First-principles data

Within ωB97M-V//ωB97X-D3(BJ), the gas-phase reaction C6H5NH2 + Si(NH2)4 → NH3 + Si(NH2)3(NHC6H5) (second reactant: a molecular model of an amino group; surface modeled: silicon nitride) (remark: not checked against measurements) is found to have an enthalpy of reaction at 298 K of -3.6 kJ mol⁻¹, a Δ_rG(100 °C, 1 bar) of 0.8 kJ mol⁻¹, a Δ_rG(200 °C, 1 bar) of 3.0 kJ mol⁻¹, a Δ_rG(300 °C, 1 bar) of 5.3 kJ mol⁻¹ and a Δ_rG(400 °C, 1 bar) of 7.9 kJ mol⁻¹.
the gas-phase reaction NbCl5 + NH3 → NbCl4(NH2) + HCl was studied in PBE0-D3(BJ) (remark: not checked against measurements), where its reaction enthalpy at 298 K equals 22.3 kJ mol⁻¹ and its reaction entropy at 298 K and 1 bar equals 3 J/(mol K).
the gas-phase abstraction reaction of RuCl2(CO)3 with SiH3 to give RuCl(CO)3 and SiH3Cl was studied in r²SCAN-D4//ωB97X-D3(BJ) (remark: the same calculation in ωB97M-V missed its lab check on transition metals' reaction enthalpies), where its enthalpy of reaction at 298 K equals -130.0 kJ mol⁻¹.
the gas-phase reaction Rh(acac)(cod) → Rh(cyclo[CH2CH2CHCHCH2CHCHCH])(acac) + H (acac: acetylacetonate, cod: 1,5-cyclooctadiene) was studied in ωB97M(2)//PBE0-D3(BJ) (remark: not checked against measurements), where its reaction enthalpy at 298 K equals 373.0 kJ mol⁻¹.
Within ωB97M(2)//PBE0-D3(BJ), the gas-phase reaction Al(N(CH3)2)2(CH3O) → Al(N(CH3)2)(CH3N)(CH3O) + CH3 (remark: not checked against measurements) is found to have a reaction enthalpy at 298 K of 370.1 kJ mol⁻¹.
the gas-phase reaction BH2OC(CH3)(CHC(CH3)(O)) → CH3C(O)CHCCH2 + BH2OH was studied in rev-vdW-DF2//PBE0-D3(BJ) (remark: not checked against measurements), where its reaction enthalpy at 298 K equals 205.4 kJ mol⁻¹.
the gas-phase reaction Zn(C2H5)Cl → ZnCl + C2H5 was studied in RPBE//PBE0-D3(BJ) (remark: not checked against measurements), where its reaction enthalpy at 298 K equals 252.1 kJ mol⁻¹.
Within ωB97M(2)//PBE0-D3(BJ), the gas-phase reaction Al(tBu)3 + H2O → Al(tBu)2(OH) + isobutane (remark: not checked against measurements) is found to have a reaction enthalpy at 298 K of -172.7 kJ mol⁻¹.
the gas-phase reaction Al(dmap)(CH3)2 → Al(dmap)(CH3) + CH3 (dmap: 1-dimethylamino-2-propoxide) was studied in CCSD(T)//PBE0-D3(BJ) (remark: not checked against measurements), where its reaction enthalpy at 298 K equals 360.4 kJ mol⁻¹.
Within ωB97M(2)//PBE0-D3(BJ), the gas-phase reaction BH2(iBu) → BH3 + Me2C=CH2 (remark: not checked against measurements) is found to have a reaction enthalpy at 298 K of 122.6 kJ mol⁻¹.
the gas-phase oxygen atom transfer (OAT) reaction of MoOF4 with CO forming MoF4 and CO2 was studied in CCSD(T)//ωB97X-D3(BJ) (remark: the same calculation in ωB97M-V missed its lab check on transition metals' reaction enthalpies), where its enthalpy of reaction at 298 K equals 60.0 kJ mol⁻¹.
VOCl3 + H2O → V(OH)2Cl3 (addition, gas phase) was studied in ωB97M-V//ωB97X-D3(BJ) (remark: not checked against measurements), where its enthalpy of reaction at 298 K equals 81.7 kJ mol⁻¹, its Δ_rG(100 °C, 1 bar) equals 139.4 kJ mol⁻¹, its Δ_rG(200 °C, 1 bar) equals 154.9 kJ mol⁻¹, its Δ_rG(300 °C, 1 bar) equals 170.2 kJ mol⁻¹ and its Δ_rG(400 °C, 1 bar) equals 185.3 kJ mol⁻¹.
Within ωB97M-V//PBE0-D3(BJ), the gas-phase reaction SiMe3(OMe) + HF → SiMe2F(OMe) + CH4 is found to have a reaction enthalpy at 298 K of -160.2 kJ mol⁻¹, a Gibbs free energy change of the reaction at 298 K and 1 bar of -161 kJ mol⁻¹, a Gibbs free energy change of the reaction at 500 K and 1 bar of -160 kJ mol⁻¹ and a Gibbs free energy change of the reaction at 700 K and 1 bar of -159 kJ mol⁻¹.
Within PW6B95-D3(BJ)//ωB97X-D3(BJ), the gas-phase protolysis Ru(C2H5)Cp(CO)2 + H2O2 → Ru(OOH)Cp(CO)2 + C2H6 (remark: the same calculation in ωB97M-V missed its lab check on transition metals' reaction enthalpies) is found to have an enthalpy of reaction at 298 K of -22.4 kJ mol⁻¹.
Within CCSD(T)//PBE0-D3(BJ), the gas-phase reaction SiH2F2 → SiHF + HF (remark: not checked against measurements) is found to have a reaction enthalpy at 298 K of 341.8 kJ mol⁻¹.
the gas-phase reaction La(NiPr2)3 → La(NHiPr)(NiPr2)2 + propene was studied in PBE0-D3(BJ) (remark: not checked against measurements), where its reaction enthalpy at 298 K equals 87.6 kJ mol⁻¹ and its reaction entropy at 298 K and 1 bar equals 196 J/(mol K).
the gas-phase reaction SiBr4 → SiBr3 + Br was studied in optB88-vdW//PBE0-D3(BJ), where its reaction enthalpy at 298 K equals 341.3 kJ mol⁻¹.
the gas-phase reaction MoCl5 + cyclo[CH2SiH2CH2SiH2] → Mo(CH2SiH2CH2SiH2Cl)Cl4 (second reactant: a molecular model of a carbosilane ring of two Si; surface modeled: a low-k organosilicate) was studied in ωB97M-V//ωB97X-D3(BJ) (remark: not checked against measurements), where its enthalpy of reaction at 298 K equals -131.4 kJ mol⁻¹, its Δ_rG(100 °C, 1 bar) equals -68.7 kJ mol⁻¹, its Δ_rG(200 °C, 1 bar) equals -50.7 kJ mol⁻¹, its Δ_rG(300 °C, 1 bar) equals -32.6 kJ mol⁻¹ and its Δ_rG(400 °C, 1 bar) equals -14.5 kJ mol⁻¹.
Within r²SCAN+rVV10//PBE0-D3(BJ), the gas-phase reaction Si(CH3)3(OCH(CH2N(CH3)2)(CH3)) → Si(CH3)3(OC(CH2)(CH3)) + HN(CH3)2 (remark: not checked against measurements) is found to have a reaction enthalpy at 298 K of 60.2 kJ mol⁻¹.
the gas-phase abstraction reaction of NbCl5 with SiH3 to give NbCl4 and SiH3Cl was studied in CCSD(T)//ωB97X-D3(BJ) (remark: the same calculation in ωB97M-V missed its lab check on transition metals' reaction enthalpies), where its enthalpy of reaction at 298 K equals -172.9 kJ mol⁻¹.
Within ωB97M-V//ωB97X-D3(BJ), MoO2Cl2 + SiH4 → MoO(SiH3)(OH)Cl2 (addition, gas phase) (remark: not checked against measurements) is found to have an enthalpy of reaction at 298 K of 32.6 kJ mol⁻¹, a Δ_rG(100 °C, 1 bar) of 82.6 kJ mol⁻¹, a Δ_rG(200 °C, 1 bar) of 96.0 kJ mol⁻¹, a Δ_rG(300 °C, 1 bar) of 109.2 kJ mol⁻¹ and a Δ_rG(400 °C, 1 bar) of 122.1 kJ mol⁻¹.
Within ωB97M-V//PBE0-D3(BJ), the gas-phase reaction Hf(NEtMe)4 + HF → HfF(NEtMe)3 + HNEtMe (remark: not checked against measurements) is found to have a reaction enthalpy at 298 K of -126.0 kJ mol⁻¹, a Gibbs free energy change of the reaction at 298 K and 1 bar of -135 kJ mol⁻¹, a Gibbs free energy change of the reaction at 500 K and 1 bar of -143 kJ mol⁻¹ and a Gibbs free energy change of the reaction at 700 K and 1 bar of -151 kJ mol⁻¹.
Within ωB97M-V//PBE0-D3(BJ), the gas-phase reaction WBr5 + NH3 → WBr4(NH2) + HBr (remark: not checked against measurements; spin-orbit coupling is treated only roughly) is found to have a reaction enthalpy at 298 K of -14.5 kJ mol⁻¹, a Gibbs free energy change of the reaction at 298 K and 1 bar of -15 kJ mol⁻¹, a Gibbs free energy change of the reaction at 500 K and 1 bar of -16 kJ mol⁻¹ and a Gibbs free energy change of the reaction at 700 K and 1 bar of -18 kJ mol⁻¹.
the gas-phase reaction InMe2(O2CH) → InHMe2 + CO2 was studied in CCSD(T)//PBE0-D3(BJ) (remark: not checked against measurements), where its reaction enthalpy at 298 K equals 115.7 kJ mol⁻¹.